Calculations on S substituting for Ni at the coincidence interface of Si-terminated NiSi2(111) with O-terminated α-quartz SiO2(0001) (on the highest-compression Ni site, 1 solute per 0.88 nm², 7:4 surface-cell ratio, 19.1° in-plane rotation, SiO2 under 2.4% and 2.4% strain) with r²SCAN (remark: not checked against measurements; an idealized interface, with no sites tried inside the SiO2; the partner has distorted; may depend strongly on the coverage) yield an impurity segregation energy with respect to a substitutional lattice site in bulk NiSi2 (negative if bound) of -1.11 eV. Calculations on Cl substituted on the Ni sublattice at the Si-terminated NiSi2(111) ‖ Si-terminated 3C-SiC(111) coincidence interface (one solute atom per 1.13 nm², with SiC strained 2.9% and 2.9% to fit a 9:13 surface-cell match at 13.9° rotation) with r²SCAN (remark: not checked against measurements; an idealized interface, with no sites tried inside the SiC; the solute relaxes over 1 Å off that site) yield a segregation energy at the most stable site, relative to a substitutional site in bulk NiSi2 (negative = favorable segregation) of -2.71 eV.